First-principles data

crystal & case & method & result \\
\hline
AlH(CH$_{3}$)$_{2}$ + SiCl(CH$_{3}$)$_{3}$ → AlH(CH$_{3}$)Cl + Si(CH$_{3}$)$_{4}$ TS (ligand exchange, gas phase) & singlet path & ωB97X-D3(BJ) & Si-C distance (forming bond) 2.55 Å; Si-C Mayer bond order (forming bond) 0.34 \\
reactant complex of the gas-phase reaction Hf(N(CH3)2)3Cp + cyclo[NHSiH2NHSiH2] → Hf(NHSiH2NHSiH2(cyclo[CHCHCHCHCH]))(N(CH3)2)3 & singlet; second reactant: a molecular model of a silazane ring of two Si; surface modeled: silicon nitride & ωB97X-D3(BJ) & Si-C distance (bond that the reaction forms) 3.32 Å; Si-C Mayer bond order (bond that the reaction forms) 0.00 \\
gas-phase ligand-exchange reaction SiH$_{2}$I$_{2}$ + Al(C$_{2}$H$_{5}$)$_{3}$ → SiH$_{2}$ICH$_{2}$CH$_{3}$ + Al(C$_{2}$H$_{5}$)$_{2}$I & - & ωB97X-D3(BJ) & Si-C distance (new bond in the first product) 1.86 Å; Si-C Mayer bond order (new bond in the first product) 1.09; Hirshfeld charge on the Si in the first product 0.30 e; Al-I distance (new bond in the second product) 2.47 Å; Al-I Mayer bond order (new bond in the second product) 1.15; Hirshfeld charge on the Al in the second product 0.51 e \\
transition state of the gas-phase ligand exchange B(CH3)3 + Si(CH3)3(N(CH3)2) → B(CH3)2(N(CH3)2) + Si(CH3)4 & singlet path & ωB97X-D3(BJ) & Si-C distance (forming bond) 2.09 Å; Si-C Mayer bond order (forming bond) 0.76 \\
the transition state of the gas-phase protolysis Si(CH3)(N(CH3)2)(OCH3)2 + CH3OH → Si(N(CH3)2)(OCH3)3 + CH4 & singlet path & ωB97X-D3(BJ) & Si-C distance (breaking bond) 2.19 Å; Si-C Mayer bond order (breaking bond) 0.64; H-O distance (breaking bond) 1.20 Å; H-O Mayer bond order (breaking bond) 0.39; Si-O distance (forming bond) 1.85 Å; Si-O Mayer bond order (forming bond) 0.71 \\
the intermediate in the aqueous cleavage of the Si-C bond of Si(OH)F2-CH3 (a cluster model of a low-k organosilicate) by OH⁻ with N(CH3)4⁺ & 3 further explicit waters, etchant at 1 mol/L, its parts already together, associative path; at this point: adduct & B3LYP-D4/C-PCM & Si-C distance (bond to the leaving group) 1.872 Å \\
transition state of the gas-phase reaction Hf(MeCp)2(CH3)2 + SiH(NH2)3 → HfH(MeCp)2(CH3) + Si(CH3)(NH2)3 & singlet path; second reactant: a molecular model of a hydride on nitride; surface modeled: silicon nitride & ωB97X-D3(BJ) & Si-C distance (forming bond) 1.96 Å; Si-C Mayer bond order (forming bond) 0.94 \\